Relaxed structures from a DFT study of C on As's site next to Ga on As's site in GaAs (F-43m)

They can include metastable forms, forms that only their symmetry keeps from distorting, and reference structures, such as a clean host or a free molecule. Many lattices were held, and may come from another functional. Learned potentials proposed many of the starting structures, and made any amorphous part.

A supercell with the defect (106 As, 1 C and 109 Ga atoms, charge -1), relaxed in r2SCAN:
216
Lattice="0 0 -17.0037 17.0042 0 0 0 -17.0043 0" pbc="T T T"
Ga 14.15 -8.445 -16.972
Ga 5.687 -5.667 -16.995
Ga 11.34 -0.044 -17
As 7.147 -4.229 -15.659
As 9.869 -1.473 -15.658
As 1.41 -15.596 -15.591
As 7.081 -15.585 -15.594
As 12.748 -15.6 -15.592
As 4.257 -12.752 -15.589
As 9.921 -12.753 -15.588
As 15.584 -12.755 -15.59
As 1.43 -9.929 -15.589
As 7.098 -9.903 -15.587
As 12.752 -9.91 -15.588
As 4.253 -7.083 -15.588
As 15.618 -7.095 -15.56
As 9.967 -6.961 -15.624
As 1.415 -4.251 -15.589
As 15.539 -1.472 -15.623
As 4.256 -1.419 -15.592
Ga 12.847 -4.198 -15.493
Ga 5.671 -14.172 -14.176
Ga 11.336 -14.182 -14.175
Ga 16.999 -14.179 -14.171
Ga 2.838 -11.344 -14.173
Ga 8.511 -11.328 -14.172
Ga 14.171 -11.334 -14.169
Ga 0.02 -8.517 -14.172
Ga 5.664 -8.501 -14.168
Ga 11.368 -8.445 -14.19
Ga 2.835 -5.666 -14.172
Ga 14.162 -5.67 -14.178
Ga 8.476 -5.647 -14.171
Ga 11.234 -2.931 -14.243
Ga 5.709 -2.838 -14.212
Ga 16.982 -2.841 -14.177
Ga 2.836 -0.004 -14.173
Ga 8.494 -0.039 -14.224
Ga 14.154 -0.04 -14.186
As 4.251 -15.587 -12.755
As 9.913 -15.617 -12.782
As 15.577 -15.605 -12.763
As 1.415 -12.758 -12.754
As 7.09 -12.752 -12.756
As 12.75 -12.755 -12.756
As 4.251 -9.924 -12.752
As 9.927 -9.885 -12.78
As 7.081 -7.087 -12.755
As 4.27 -4.245 -12.774
As 12.717 -1.472 -12.801
As 1.412 -1.421 -12.76
As 7.086 -1.419 -12.758
As 15.59 -9.92 -12.75
As 1.422 -7.086 -12.75
As 12.78 -7.095 -12.722
As 9.865 -4.252 -12.713
As 15.605 -4.271 -12.735
Ga 14.163 -2.841 -11.358
Ga 11.338 -0.025 -11.36
Ga 2.834 -14.173 -11.337
Ga 8.509 -14.184 -11.35
Ga 14.169 -14.179 -11.341
Ga -0.001 -11.34 -11.337
Ga 5.672 -11.338 -11.336
Ga 11.336 -11.323 -11.348
Ga 2.837 -8.501 -11.334
Ga 8.506 -8.496 -11.337
Ga 14.168 -8.517 -11.316
Ga 0.014 -5.667 -11.321
Ga 5.668 -5.664 -11.339
Ga 11.333 -5.669 -11.344
Ga 2.84 -2.836 -11.345
Ga 8.479 -2.832 -11.312
Ga 5.67 -0.004 -11.342
Ga 17.002 -0.005 -11.338
As 1.416 -15.589 -9.92
As 7.087 -15.588 -9.922
As 12.749 -15.596 -9.926
As 4.251 -12.754 -9.919
As 9.919 -12.751 -9.923
As 15.586 -12.758 -9.921
As 1.417 -9.92 -9.919
As 7.088 -9.917 -9.919
As 12.751 -9.929 -9.906
As 4.254 -7.084 -9.916
As 9.92 -7.084 -9.916
As 15.59 -7.086 -9.914
As 1.431 -4.251 -9.905
As 7.072 -4.253 -9.905
As 12.751 -4.251 -9.921
As 4.251 -1.418 -9.92
As 9.918 -1.416 -9.917
As 15.58 -1.421 -9.924
Ga -0.002 -14.173 -8.502
Ga 5.67 -14.171 -8.503
Ga 11.332 -14.177 -8.498
Ga 2.834 -11.336 -8.501
Ga 8.506 -11.327 -8.492
Ga 14.167 -11.344 -8.498
Ga 0.002 -8.501 -8.499
Ga 5.674 -8.498 -8.496
Ga 11.335 -8.501 -8.496
Ga 2.852 -5.663 -8.484
Ga 8.507 -5.664 -8.495
Ga 14.168 -5.666 -8.501
Ga 5.664 -2.836 -8.493
Ga 11.333 -2.84 -8.499
Ga 16.995 -2.836 -8.497
Ga 2.833 -0.003 -8.503
Ga 8.505 0.001 -8.499
Ga 14.167 -0.004 -8.5
As 4.25 -15.587 -7.086
As 9.921 -15.598 -7.069
As 15.585 -15.587 -7.085
As 1.417 -12.754 -7.085
As 7.087 -12.751 -7.083
As 12.751 -12.752 -7.079
As 4.253 -9.918 -7.083
As 9.915 -9.896 -7.06
As 15.588 -9.924 -7.085
As 1.42 -7.084 -7.082
As 7.092 -7.081 -7.075
As 12.752 -7.083 -7.083
As 4.277 -4.255 -7.059
As 9.919 -4.25 -7.075
As 15.567 -4.245 -7.067
As 1.416 -1.418 -7.085
As 7.084 -1.415 -7.086
As 12.748 -1.419 -7.08
Ga 2.833 -14.171 -5.666
Ga 8.503 -14.17 -5.663
Ga 14.164 -14.172 -5.665
Ga 0 -11.338 -5.664
Ga 5.673 -11.33 -5.663
Ga 11.33 -11.326 -5.658
Ga 2.84 -8.498 -5.662
Ga 14.172 -8.501 -5.672
Ga 17.001 -5.664 -5.668
Ga 2.843 -2.836 -5.672
Ga 8.498 -2.821 -5.656
Ga 5.669 0 -5.667
Ga 16.999 -0.004 -5.666
Ga 8.514 -8.456 -5.621
Ga 5.709 -5.663 -5.627
Ga 11.345 -5.667 -5.649
Ga 14.128 -2.838 -5.627
Ga 11.328 -0.035 -5.632
As 12.746 -15.585 -4.255
As 15.585 -7.087 -4.255
As 1.431 -4.253 -4.264
As 4.25 -1.415 -4.252
As 15.582 -1.419 -4.25
As 1.414 -15.588 -4.249
As 7.086 -15.587 -4.25
As 4.253 -12.751 -4.249
As 15.584 -12.752 -4.246
As 9.92 -12.749 -4.244
As 1.417 -9.917 -4.248
As 7.092 -9.908 -4.244
As 12.753 -9.903 -4.239
As 4.261 -7.081 -4.244
As 9.907 -7.002 -4.181
As 7.133 -4.243 -4.203
As 12.681 -4.229 -4.189
As 9.923 -1.47 -4.201
Ga 14.169 -5.647 -2.86
Ga 0.024 -2.833 -2.857
Ga 5.673 -14.17 -2.834
Ga 11.331 -14.177 -2.827
Ga 16.99 -14.184 -2.827
Ga 2.843 -11.327 -2.83
Ga 8.51 -11.321 -2.826
Ga 14.168 -11.328 -2.826
Ga -0.002 -8.496 -2.83
Ga 5.715 -8.456 -2.822
Ga 11.338 -8.452 -2.826
Ga 2.841 -5.664 -2.829
Ga 5.68 -2.821 -2.838
Ga 2.837 0.001 -2.831
Ga 8.497 -0.017 -2.839
Ga 14.116 -0.039 -2.842
Ga 8.69 -5.42 -2.646
Ga 11.1 -3.032 -2.632
As 15.627 -4.252 -1.471
C 9.87 -4.201 -1.466
As 12.682 -1.473 -1.467
As 4.267 -15.599 -1.415
As 9.921 -15.601 -1.415
As 15.558 -15.617 -1.423
As 1.413 -12.751 -1.417
As 12.752 -12.753 -1.416
As 7.092 -12.749 -1.416
As 4.276 -9.896 -1.422
As 9.929 -9.89 -1.407
As 15.56 -9.885 -1.409
As 1.42 -7.084 -1.416
As 7.155 -7.002 -1.429
As 12.716 -6.961 -1.37
As 4.261 -4.25 -1.418
As 7.135 -1.47 -1.414
As 1.419 -1.416 -1.418
Ga 10.957 -5.476 -0.38
Ga 8.704 -3.031 -0.236
Ga 14.097 -2.931 -0.102
Ga 2.838 -14.177 -0.004
Ga 8.51 -14.177 -0.005
Ga 14.165 -14.182 0
Ga 5.678 -11.326 -0.006
Ga 11.336 -11.33 0
Ga 16.992 -11.323 -0.001
Ga 2.84 -8.501 -0.001
Ga 8.51 -8.452 0.001
Ga 16.997 -5.669 -0.003
Ga 2.837 -2.84 -0.004
Ga 5.704 -0.035 -0.008
Ga 16.98 -0.025 0.002
